SiCl4(ads) → SiCl3(ads) + Cl(ads) on MoSi2(112) (tetragonal, Si termination, N precoverage 7.3 nm⁻²), 1.24 nm² cell / RPBE//rev-vdW-DF2 (remark: the surface itself rearranges; the layer has a lower arrangement that the search missed; may include a further rebuilding of the surface; the reactant is unbound in this method, so this means little) / barrier height from the adsorbed reactant to the transition state 1.04 eV
Langmuir–Hinshelwood step O* + NH2* → NH* + OH* over silicon-terminated C49-TiSi2(021) (a < c < b cell) / harmonic transition-state theory on RPBE//rev-vdW-DF2 / log10 of the forward rate coefficient in s⁻¹ per surface site at 200 °C, for unit coverages of the reactants 5.4 / log10 of the forward rate coefficient in s⁻¹ per surface site at 300 °C, for unit coverages of the reactants 6.7 / log10 of the forward rate coefficient in s⁻¹ per surface site at 400 °C, for unit coverages of the reactants 7.6 / log10(k_rev/s⁻¹) at 300 °C, per site at unit coverages 10.9
the reaction MoO2(NH2)Br2* → MoO2(HBr)(NH)Br* on Mo/N-terminated β-Mo2N(001) / r²SCAN+rVV10//rev-vdW-DF2 (remark: the same calculation in rev-vdW-DF2 missed its lab check; the top lies below the separated reactants or products) / barrier height from the adsorbed reactant to the transition state 1.66 eV
unsupported 5-cation-layer ZrO2 (101) slab cleaved from the tetragonal P42/nmc phase, indexed on a 3.6 × 3.6 × 5.2 Å cell, with 1 H2O taken up on each face per 45 Å² cell / r²SCAN+rVV10 (remark: not checked against measurements) / ⟨d_bond⟩ in cation layer 1 from the surface (both faces averaged) 2.133 Å / ⟨d_bond⟩ in cation layer 2 from the surface (both faces averaged) 2.158 Å / ⟨d_bond⟩ in cation layer 3 from the surface (both faces averaged) 2.159 Å
gas-phase reaction e + C3H6 → CH3CHCH⁺ + H + 2e with rearrangement of the fragment ion, parent molecule: propene / PBE0-D3(BJ)//ωB97X-D3(BJ) / thermochemical threshold at 0 K 11.90 eV
GaN, interstitial O, charge +1, 1 unpaired electron / DFT (PBEsol) (remark: from a small supercell, whose images affect the defect strongly) / on-site force constant of O along the softest direction 2.6 eV/Å² / intermediate principal on-site spring constant k_mid of oxygen 15.5 eV/Å² / on-site spring constant k_max of oxygen in the direction of greatest stiffness 40.0 eV/Å²
bare Ru(0001), one impact of a neutral 15 eV Ar atom, incident along the normal, aimed at a point 0.1 Å from the highest Ru atom, on a line that passes 0.10 Å from Ru at the top and 1.48 Å from Ru 2.0 Å below the top, slab at 0 K, depths below the host's highest atom, negative above it / r²SCAN molecular dynamics (remark: one trajectory, not a mean) / kinetic energy of the substrate at t = 1.3 fs 0.00 eV / kinetic energy of the substrate at t = 8.9 fs 0.00 eV / kinetic energy of the substrate at t = 16.6 fs 0.00 eV / kinetic energy of the substrate at t = 24.3 fs 0.00 eV / kinetic energy of the substrate at t = 34.9 fs 2.50 eV / kinetic energy of the substrate at t = 54.8 fs 4.88 eV
the reaction AlH2(N(CH3)3)* → AlH2* + N(CH3)3* on Ni(111) / rev-vdW-DF2 (remark: this method missed its lab check; only an estimate, as no saddle converged; a reactant or product has no intact minimum; further bonds break past the saddle) / barrier height from the adsorbed reactant to the transition state 1.11 eV
a-InGaZnO (In:Ga:Zn = 5:1:3), In atom (bonded to 6 O at 2.12 to 2.44 Å), defect-free, quenched sample 3 / LAK on r²SCAN geometries (remark: such values missed their lab check, which had only other elements; a learned potential made the glass) / C_Q (e²qQ/h) of ¹¹⁵In 194 MHz
the gas-phase ligand exchange WH2Cp2 + AlCl3 → WH2CpCl + AlCpCl2 / PW6B95-D3(BJ)//ωB97X-D3(BJ) (remark: not checked against measurements; DFT didn't confirm the whole path) / H(TS) − ΣH(isolated starting reactants) at 298 K for step 1 of 2 on the singlet path 40.0 kJ/mol
the reaction Zn(C2H5)2* → Zn(C2H5)* + C2H5* on Ir(111) precovered with 11.6 F per nm², 1.03 nm² cell / RPBE//rev-vdW-DF2 (remark: a reactant or product has no intact minimum; further bonds break past the saddle) / transition-state energy relative to the gas-phase reactant -1.27 eV
interstitial O at the coincidence interface of tetragonal MoSi2(110) with two sheets of graphene, one solute atom per 0.71 nm², matched at 4:13 surface cells, rotated by 13.9°, graphene strained by 2.1% and 1.8% / RPBE+D4 (remark: not checked against measurements; an idealized interface, with no sites tried inside the graphene) / ground-state-site segregation energy from an interstitial site in bulk MoSi2 (negative if energetically favourable) -4.45 eV